Calculated properties

Y3Al5O12 garnet, Bi on the Al site, on the 16a site with 6 O neighbours at a mean 1.92 Å
functional: G0W0@r²SCAN + r²SCAN relaxation energies
remark: spin-orbit coupling matters here, and is left out; a charge may not be stable; the host's gap may be too narrow; not converged with the cell's size; not checked against measurements
double donor level (+2/+1) above E_v: 2.77 eV
donor level (+1/0) above E_v: 2.75 eV

hexagonal lanthanum(III) oxide, Cr on the La site, net spin 3 μB at charge 0 and 4 μB at charge -1
functional: HISS
remark: one vibration describes it poorly; the host also self-traps holes; such barriers missed their lab check, and real ones can be far lower
Marcus barrier height for hole trapping at the defect with charge -1: 0.25 eV

an As dangling bond (backed by two Ga and one Al) with added NH2 near the interface of Al2O3 on As-terminated GaAs(001), 1.0 Å into the GaAs from interface 2, the lower As-terminated (001) face of GaAs against Al2O3
functional: HSE
remark: one site in one model; the passivant also bonds to other atoms
total spin magnetic moment (q = +2): 0.00 μ_B

C diffusion along the coincidence interface of Mo(001) with TiN(001), matched at 8:9 surface cells, rotated by 45°, TiN strained by -0.7% and -0.7%
functional: RPBE
remark: the same calculation in r2SCAN missed its lab check; an idealized interface
energy of substitutional C relative to the lowest-energy C configuration there: 1.30 eV
relative stability of the C interstitial (energy above the lowest-energy C state there): 0.00 eV

Si2H6 on the (321) surface of molybdenum precovered with 10.8 fluorine atoms per nm², 1.11 nm² cell
functional: optB88-vdW//rev-vdW-DF2
remark: a rough estimate, and no saddle; the path's top lies elsewhere
penetration barrier through the adlayer, relative to the gas-phase molecule: 0.46 eV

clean Al(111), W atom (in C5O5W; bonded to 5 C, and to 3 Al of the surface) of the adsorbed product of the step W(CO)6 → W(CO)5* + CO*, coverage 0.91 per nm²
functional: PBEsol ΔSCF on r²SCAN+rVV10 geometries
remark: its lab check passed, but had no case like this; its calibration, in a metal, may not carry over; the product may have lower forms; less sure for a transition metal in a compound
W 4f7/2 binding energy (referenced to the Fermi level, calibrated to one measured line): 31.67 eV

gas-phase ligand exchange Co(Me-amd)2 + SiH2Cl2 → Co(Me-amd)Cl + SiH2ClN(C(CH3)(NCH3))(CH3), Me-amd: N,N'-dimethylacetamidinate
functional: PBE0-D3(BJ) on a saddle from the learned potential OrbMol-v2
remark: not checked against measurements; DFT didn't confirm this saddle
transition-state electronic energy relative to the separated reactants (quartet path, step 1 of 2): -27.1 kJ/mol

few-layer MoS2 (N = 6) with AbA BcB CaC BcB AbA BcB stacking, sites lettered from the bottom, anions in capitals
functional: r²SCAN+rVV10
remark: not checked against measurements
fraction of the VBM probability density in layer 6 from the bottom: 1 %
vacuum-aligned CBM at K (top-side vacuum reference): -4.442 eV
layer 1 contribution to the CBM (layers counted from the bottom): 0.00 %
layer 2 contribution to the CBM (layers counted from the bottom): 0.00 %
layer 3 contribution to the CBM (layers counted from the bottom): 0.00 %
layer 4 contribution to the CBM (layers counted from the bottom): 0.00 %

reaction Ni(iPr-dad)* → Ni* + iPr-dad* on Ni/Si-terminated NiSi(010) (axes b < a < c), iPr-dad: 1,4-diisopropyl-1,4-diazabutadiene
functional: harmonic transition-state theory on optB88-vdW//rev-vdW-DF2
remark: the same calculation in rev-vdW-DF2 missed its lab check on barriers; the surface itself rearranges
log10 of the forward rate constant in s⁻¹ at 200 °C: 8.8
log10 of the forward rate constant in s⁻¹ at 300 °C: 9.4
log10 of the forward rate constant in s⁻¹ at 400 °C: 9.9

initially bare Pd(111), after adsorbing 1.3 F per nm², reaction 1/2 F2(g) → F(surface), 0.79 nm² cell
functional: rev-vdW-DF2//r²SCAN+rVV10
remark: r2SCAN+rVV10 missed its lab check; its electronic state is in doubt; r2SCAN+rVV10's magnetism here may be an artefact
mean differential reaction energy over the range from zero to this coverage: -2.16 eV

chd adsorbed on Rh(111) precovered with 1.9 (EtCp) per nm², 1.57 nm² cell, chd: 1,3-cyclohexadiene
functional: RPBE//rev-vdW-DF2
remark: the same calculation in rev-vdW-DF2 missed its lab check on clean surfaces; the clean surface's cell may differ in width
change in adsorption energy relative to the clean surface (positive = weaker binding): 0.31 eV

cubic boron monoarsenide [F-43m, cubic], Sc on the B site, in its lowest form at each charge
functional: DD-r²SCAN
remark: not checked against measurements
relaxation volume ΔV_rel of the 0 charge state: 18.8 Å³
rate of change of formation energy with (001) in-plane biaxial tensile strain at charge 0: -261 meV/%
strain derivative of the defect formation energy for uniaxial stress along [110] (tensile strain positive), charge state 0, minimum over defect orientations: -209 meV/%
maximum ∂E_form/∂ε over orientations, uniaxial tension along [110] with lateral relaxation, charge state 0: -48 meV/%